Simulation summary

HSE06@PBE run on Al2B4N5Sb in Amm2 finished: calculated smallest direct gap = 1.320 eV
HSE06@PBE run on ReO3-type AlF3, (111) in-plane biaxial strain of +0.75% finished: calculated smallest direct gap = 10.68 eV [measured: unstrained AlF3 (R-3c): band gap 11.0 eV (approximate value)]
HSE06 run on Sb2O5 in P21/c finished: calculated smallest direct gap = 1.903 eV
HSE06@PBE run on W2TeO9 in Cmmm, external pressure of 2.5 GPa finished: calculated smallest direct gap = 3.090 eV
MS2 run on InGaAl2AsP2Sb in Pm finished: calculated smallest direct gap = 0.693 eV
PBEsol run on InGaTe2, free-standing 2D crystal finished: calculated smallest direct gap = 1.402 eV
HSE06 run on CsLaCl4 in R-3m, external pressure of 3 GPa finished: calculated smallest direct gap = 6.202 eV
HSE06@PBE run on BiPN2Cl4 in Cm finished: calculated smallest direct gap = 2.208 eV
HSE06@PBE run on In4AlGaSe3S3 in Cm, +2% biaxial strain in the (001) plane finished: calculated smallest direct gap = 1.759 eV
HSE06 run on LaOH in Fddd, at 6 GPa finished: calculated smallest direct gap = 3.246 eV
PBE run on InBa2NbO6 in P4/mmm finished: calculated smallest direct gap = 1.440 eV
r2SCAN+D4 run on α-NaOH in Cmcm finished: calculated smallest direct gap = 3.773 eV